First-principles data

Crystal & Space group & Case & Theory & Remark & Volume [Å³/atom] \\
\hline
Au$_2$SnBi & P$\bar{6}$m2 & P-6m2 order with 100% unlike pairs & DFT-r2SCAN & - & 24.5 \\
Ti6RhPd & Pm-3 & - & MS-PBEl & - & 15.9 \\
MoRu$_8$ & I4/mmm & - & DFT-PBEsol & - & 13.6 \\
CH3N3O2Se & P-1 & - & r2SCAN+D3(BJ) & - & 11.6 \\
Sc$_2$Mn$_3$Fe & P6$_3$/mmc & - & DFT-HSE06 & doubtful & 18.9 \\
PCl$_5$ (phosphorus pentachloride) & P2$_1$/c & - & HSE06+D3 & - & 30.6 \\
Nb8Pt & Fmmm & - & DFT-r2SCAN & - & 17.6 \\
SrPtO3 & P63/mmc & - & PET-MAD-S 1.6 (machine-learned potential) & - & 14.1 \\